[DFT (r2SCAN)] intermetallic La2Cu4Ga3Sn [#115]: shear modulus = 43.3 GPa, Young's modulus = 112 GPa, Poisson ratio = 0.29, density = 7.49 g/cm³, hydrostatic bulk modulus = 91.0 GPa, universal anisotropy index = 0.25
[DFT (r2SCAN)] intermetallic VCo4Pt [#191]: shear modulus = 94.9 GPa, Young's modulus = 245 GPa, Poisson ratio = 0.29, density = 11 g/cm³, hydrostatic bulk modulus = 197 GPa, universal anisotropy index = 0.40
[r2SCAN+U] Y4NiCr3O12 [P-1]: shear modulus = 97.7 GPa, Young's modulus = 252 GPa, Poisson ratio = 0.29, density = 5.78 g/cm³, hydrostatic bulk modulus = 198 GPa, universal anisotropy index = 0.11
[r2SCAN+rVV10] Ba2SrIn2Sb4 (barium strontium indium antimonide) [#12]: shear modulus = 16.6 GPa, Young's modulus = 42.9 GPa, Poisson ratio = 0.29, density = 5.67 g/cm³, hydrostatic bulk modulus = 33.9 GPa, universal anisotropy index = 0.49
[DFT (r2SCAN)] B2 NiZn: shear modulus = 52.2 GPa, Young's modulus = 142 GPa, Poisson ratio = 0.36, density = 8.90 g/cm³, hydrostatic bulk modulus = 171 GPa, universal anisotropy index = 10
[DFT (r2SCAN)] AgCo5S8 (silver cobalt sulfide) [#216]: shear modulus = 43.8 GPa, Young's modulus = 116 GPa, Poisson ratio = 0.32, density = 4.97 g/cm³, hydrostatic bulk modulus = 110 GPa, universal anisotropy index = 0.00
[r2SCAN+rVV10] AgBSe2 [#12]: shear modulus = 7.9 GPa, Young's modulus = 20.8 GPa, Poisson ratio = 0.31, density = 4.77 g/cm³, hydrostatic bulk modulus = 16.0 GPa, universal anisotropy index = 2.1
[DFT (r2SCAN)] double perovskite Ca2ScSbO6: shear modulus = 95.0 GPa, Young's modulus = 239 GPa, Poisson ratio = 0.26, density = 4.68 g/cm³, hydrostatic bulk modulus = 163 GPa, universal anisotropy index = 0.05
[DFT (r2SCAN)] intermetallic Pt5CuZn4 [#123]: shear modulus = 68.2 GPa, Young's modulus = 184 GPa, Poisson ratio = 0.35, density = 15.4 g/cm³, hydrostatic bulk modulus = 200 GPa, universal anisotropy index = 1.2
[r2SCAN+rVV10] Sb2TeS2 [#166]: shear modulus = 20.2 GPa, Young's modulus = 50.8 GPa, Poisson ratio = 0.26, density = 5.36 g/cm³, hydrostatic bulk modulus = 30.8 GPa, universal anisotropy index = 1.3
[DFT (r2SCAN)] intermetallic TaPt2Zn [#123]: shear modulus = 97.6 GPa, Young's modulus = 255 GPa, Poisson ratio = 0.31, density = 17.4 g/cm³, hydrostatic bulk modulus = 220 GPa, universal anisotropy index = 0.49
[DFT (r2SCAN)] SrMg4Ag2 [P42/mnm]: shear modulus = 20.2 GPa, Young's modulus = 52.5 GPa, Poisson ratio = 0.30, density = 3.99 g/cm³, hydrostatic bulk modulus = 43.3 GPa, universal anisotropy index = 1.3
[r2SCAN+rVV10] SrMnZnP [P4/nmm]: shear modulus = 17.7 GPa, Young's modulus = 47.2 GPa, Poisson ratio = 0.33, density = 4.55 g/cm³, hydrostatic bulk modulus = 47.3 GPa, universal anisotropy index = 4.0
[DFT (r2SCAN)] intermetallic MnPt4 [#12]: shear modulus = 86.1 GPa, Young's modulus = 230 GPa, Poisson ratio = 0.34, density = 18.4 g/cm³, hydrostatic bulk modulus = 233 GPa, universal anisotropy index = 0.42
[DFT (r2SCAN)] Ca2IrIn3 [P63/mmc]: shear modulus = 43.5 GPa, Young's modulus = 109 GPa, Poisson ratio = 0.25, density = 7.40 g/cm³, hydrostatic bulk modulus = 71.7 GPa, universal anisotropy index = 0.22
[DFT (r2SCAN)] Ca3Al4Si2 [P-62m]: shear modulus = 40.0 GPa, Young's modulus = 98.9 GPa, Poisson ratio = 0.24, density = 2.51 g/cm³, hydrostatic bulk modulus = 62.6 GPa, universal anisotropy index = 0.43